Calculated properties

We ran r2SCAN on W4AlS8 [F-43m] and found that its mean Bader charge (Al) is 2.33 e, its mean Bader charge (W) is 1.38 e and its mean Bader charge (S) is -0.98 e.
When GaAu2Cu3 [Cmmm] is calculated with r2SCAN, the mean Bader charge (Cu) is 0.20 e, the mean Bader charge (Au) is -0.45 e and the mean Bader charge (Ga) is 0.31 e.
When RhPtNaO4 [Imma] is calculated with r2SCAN, the mean Bader charge (Na) is 0.88 e, the mean Bader charge (Pt) is 1.54 e, the mean Bader charge (Rh) is 1.36 e and the mean Bader charge (O) is -0.95 e.
We ran r2SCAN on CaYPd [I4mm] and found that its mean Bader charge (Ca) is 1.22 e, its mean Bader charge (Y) is 0.91 e and its mean Bader charge (Pd) is -2.13 e.